First-principles data

hybrid DFT (HSE06) run on Mg1 N2 Ti1 in No. 122 finished: calculated E_gap = 3.31 eV